Calculated properties

[a collision-limit estimate on CCSD(T)//PBE0-D3(BJ)] gas-phase reaction SiH3(OMe) → SiH2(OMe) + H (remark: not checked against measurements): log10 of an upper bound on the high-pressure rate constant in s⁻¹ (200 °C) = -25.8, log10 of an upper bound on the high-pressure rate constant in s⁻¹ (300 °C) = -18.3, log10 of an upper bound on the high-pressure rate constant in s⁻¹ (400 °C) = -13.0
[a collision-limit estimate on ωB97M-V//PBE0-D3(BJ)] gas-phase reaction ReCp(CO)2(OH2) → ReCp(CO)(OH2) + CO (remark: not checked against measurements): log10 of an upper bound on the high-pressure rate constant in s⁻¹ (200 °C) = -8.8, log10 of an upper bound on the high-pressure rate constant in s⁻¹ (300 °C) = -4.1, log10 of an upper bound on the high-pressure rate constant in s⁻¹ (400 °C) = -0.7
[a collision-limit estimate on r2SCAN-D4//PBE0-D3(BJ)] gas-phase reaction YCl3(SMe2) → YCl3 + Me2S (remark: not checked against measurements): log10 of an upper bound on the high-pressure rate constant in s⁻¹ (200 °C) = 4.2, log10 of an upper bound on the high-pressure rate constant in s⁻¹ (300 °C) = 6.6, log10 of an upper bound on the high-pressure rate constant in s⁻¹ (400 °C) = 8.3
[a collision-limit estimate on ωB97M(2)//PBE0-D3(BJ)] gas-phase reaction P(SiMe3)3 → P(SiMe3)2 + SiMe3 (remark: not checked against measurements): log10 of an upper bound on the high-pressure rate constant in s⁻¹ (200 °C) = -16.4, log10 of an upper bound on the high-pressure rate constant in s⁻¹ (300 °C) = -9.9, log10 of an upper bound on the high-pressure rate constant in s⁻¹ (400 °C) = -5.4